First-principles data

LiNi2IO6 [R3], neutral I-on-Li antisite, 40-atom cell by PBEsol (remark: doubtful: the result may have an error that comes from the set-up or the analysis) -> mean outward shift of the defect site's first shell of neighbours 0.218 Å
Pu2Ni2Sn [P4/mbm, no. 127] by HSE06 (remark: not the ground state) -> density of states within about 0.2 eV of the Fermi level 0.500 states/eV per atom, spin polarisation near the Fermi level 39.70 %, largest spin moment on one atom 4.707 μB
(101) RuAl8 surface [I4/mmm, no. 139], 14.2 Å thick layer by r²SCAN+SOC -> work function 4.26 eV
Sc2IrAg [Fm-3m], neutral Ag vacancy, 32-atom cell by MGGAC -> density of states within about 0.4 eV of the Fermi level 0.575 states/eV per atom
ScZr4Ni5Sn5 [R3m, no. 160] by HSEsol -> density of states within about 0.4 eV of the Fermi level 0.301 states/eV per atom
CuCdAlS3 [Cm, no. 8], neutral Al_Cu center, 36-atom simulation cell by LDA -> calculated widest gap near the Fermi level 0.514 eV, calculated gap between filled and empty levels 0.000 eV
rhombohedral BiFeO3, B_Fe center, substituted fraction x = 1/8 by PBEsol -> net spin moment of the cell 5 μB, largest spin moment on one atom 3.555 μB
(010) GaAl2B2N5 surface [Imm2, no. 44], 14.3 Å thick layer by r²SCAN -> ionization potential 4.26 eV
(11-20) Co2NiCu3 surface [P3m1, no. 156], 6.2 Å thick layer by SevenNet-0 (machine-learned potential) -> surface energy 1.80 J/m²
(100) CsPb2F5 surface [I4/mmm, no. 139], 11.8 Å thick layer by HSEsol (remark: doubtful: the cell's symmetry or starting geometry may have kept it from a lower structure) -> ionization potential 5.85 eV
W2CoRuCu3Ni [C2/m, no. 12] by r²SCAN+rVV10 -> net magnetic moment 0.35 μB per atom
VPO4F [P-1], neutral P vacancy, 28-atom cell by r²SCAN -> net spin moment of the cell 1 μB, largest spin moment on one atom 0.414 μB